Calculated properties

amorphous SiO2 with 4.1 OH per nm², tetrakis(dimethylamido)hafnium adsorbed on a full inhibitor layer of butyltrihydroxysilane (bound by Si(nBu)(OH)3 + H* → SiC4H11O2* + H2O; 2.8 per nm²), 1.45 nm² cell / transition-state theory on HSE06-D3(BJ)//r²SCAN+rVV10 (remark: not checked against measurements; one patch of a glass that a learned potential made; the slab has a lower form; with estimated vibrations) / Arrhenius activation energy of molecular desorption (250 °C) 1.18 eV / log10 of the rate constant of molecular desorption in s⁻¹ (150 °C) 8.2 / log10 of the rate constant of molecular desorption in s⁻¹ (250 °C) 10.9 / log10 of the rate constant of molecular desorption in s⁻¹ (350 °C) 12.7
amorphous Si3N4 film surface with NH2 and NH site densities of 4.3 and 4.3 nm⁻², respectively, bis(ethylcyclopentadienyl)ruthenium adsorbed on a full inhibitor layer of 1,2,4-triazole (bound by triazole + NH2* → C2H2N3* + NH3; 3.4 per nm²), less one molecule per cell,, 1.16 nm² supercell / transition-state theory on rev-vdW-DF2//r²SCAN+rVV10 (remark: not checked against measurements; one patch of a glass that a learned potential made; the slab has a lower form; with estimated vibrations) / Arrhenius activation energy of molecular desorption (250 °C) 0.85 eV / log10 of the rate constant of molecular desorption in s⁻¹ (150 °C) 8.1 / log10 of the rate constant of molecular desorption in s⁻¹ (250 °C) 10.1 / log10 of the rate constant of molecular desorption in s⁻¹ (350 °C) 11.4
amorphous Al2O3 with 7.2 OH/nm², tricarbonyl(cycloheptatriene)molybdenum adsorbed on a full inhibitor layer of acetylacetone (enol) (bound by Hacac + OH* → C5H7O2* + H2O; 3.6 per nm²), 1.11 nm² supercell / transition-state theory on ωB97M-V//r²SCAN+rVV10 (remark: not checked against measurements; one patch of a glass that a learned potential made; the slab has a lower form; with estimated vibrations) / Arrhenius activation energy of molecular desorption (250 °C) 0.66 eV / log10 of the rate constant of molecular desorption in s⁻¹ (150 °C) 10.0 / log10 of the rate constant of molecular desorption in s⁻¹ (250 °C) 11.6 / log10 of the rate constant of molecular desorption in s⁻¹ (350 °C) 12.6
W(110) (clean surface), bis(cyclopentadienyl)dimethylhafnium adsorbed on a full inhibitor layer of pyridine (bound by pyridine → C5H4N* + ½ H2; 4.7 per nm²), less one molecule per cell,, 1.48 nm² supercell / transition-state theory on optB88-vdW//r²SCAN+rVV10 (remark: not checked against measurements; with estimated vibrations) / Arrhenius activation energy of molecular desorption (250 °C) 1.00 eV / log10 of the rate constant of molecular desorption in s⁻¹ (150 °C) 5.9 / log10 of the rate constant of molecular desorption in s⁻¹ (250 °C) 8.2 / log10 of the rate constant of molecular desorption in s⁻¹ (350 °C) 9.7
Ru(0001) (clean surface), bis(ethylcyclopentadienyl)ruthenium adsorbed on a full inhibitor layer of diethyl sulfide (bound by Et2S → C2H5S* + C2H5*; 2.5 per nm²), 1.57 nm² supercell / transition-state theory on rev-vdW-DF2//r²SCAN+rVV10 (remark: not checked against measurements; with estimated vibrations) / Arrhenius activation energy of molecular desorption (250 °C) 0.60 eV / log10 of the rate constant of molecular desorption in s⁻¹ (150 °C) 11.1 / log10 of the rate constant of molecular desorption in s⁻¹ (250 °C) 12.5